{"formula": "amorphous In-Ga-Zn oxide (In:Ga:Zn = 3:1:2)", "case": "O atom (bonded to 1 In and 3 Zn; 3.94 Å from the defect) at an O vacancy (charge +2; the missing O was bonded to 2 In, 1 Ga and 1 Zn; nearest metals In at 2.0 Å, Ga at 2.1 Å, In at 2.6 Å, Zn at 2.8 Å and Zn at 3.2 Å)", "xc": "r2SCAN meta-GGA", "remark": "not checked against measurements; a learned potential made the glass; includes a lasting rearrangement of the glass; without the cell's charged background, about 0.2 eV higher per unit of positive charge; with the core hole its sign may differ", "initial-state O 1s core-level binding energy shift relative to the O average in the defect-free film [eV]": 0.11, "O 1s binding energy shift without final-state effects, relative to the same atom in the absence of the defect [eV]": 0.23}
{"formula": "cubic NiSi2", "sg": "Fm-3m", "case": "Ge impurity, chemical-potential range limited by precipitation of the pure elements or by vacancies forming spontaneously, without other compounds as competing phases", "xc": "r2SCAN meta-GGA", "remark": "not checked against measurements", "equilibrium activation energy for diffusion by the interstitial mechanism, relative to its most stable site (Ni-rich limit) [eV]": 5.58, "equilibrium activation energy for diffusion by the interstitial mechanism, relative to its most stable site (Si-rich limit) [eV]": 5.42}
{"formula": "alpha-GaN", "case": "(F_{N}–Fe_{Ga}) defect complex, q = +2, point group Cs", "xc": "r2SCAN meta-GGA", "F–Fe bond length at the defect (72-site supercell, single k-point) [Å]": 2.117, "net integrated spin magnetization [Bohr magnetons]": 5}
{"formula": "HfZrO4", "sg": "Pc", "case": "W on Hf's site, polar orthorhombic phase, Hf and Zr in alternate (001) planes, charge 0, spin 1, about C1 symmetry, nucleus: Zr with 7 O at 2.04 to 2.26 Å, 3.44 Å from the atom with the most spin", "xc": "r2SCAN on HSE06 geometries", "remark": "hardly checked against measurements for such a metal; the isotropic part lacks core polarization; in a test radical the isotropic part was over 25% off the all-electron value", "⁹¹Zr anisotropic hyperfine coupling constant b (A∥ = a + 2b) [MHz]": -0.28}